First-principles data

formula & space group & theory & result \\
\hline
Fr2CoSe2 & Ibam & r2SCAN+rVV10 & mh* (∥ c) 3.0 m_e; hole mass along the b-axis 3.5 m_e; hole effective mass along a 8.2 m_e \\
KMnPuS3 & Cmcm & r2SCAN+rVV10 & mh* (∥ c) 3.4 m_e; hole effective mass along a 44 m_e \\
Rb2CuBr3 & Pnma & r2SCAN+rVV10 & hole mass along the b-axis 2.5 m_e; mh* (∥ c) 23 m_e; hole effective mass along a 36 m_e \\
Fe3O2F4 & Cmmm & r2SCAN+U & mh* (∥ c) 3.5 m_e \\